Si(001)-2x1:Br, neutral S atom on Si's site, surface cell area 2.36 nm² / HSE06-D3(BJ)//r2SCAN+rVV10 (remark: r2SCAN+rVV10 missed its lab check; its electronic state is in doubt) / segregation energy from the ninth atomic layer to the third atomic layer (between the dimer rows) (negative if favourable): 0.05 eV / segregation energy from the ninth atomic layer to the top atomic layer, with that site's Br gone to the gas as ½ Br2 (negative if favourable): -0.11 eV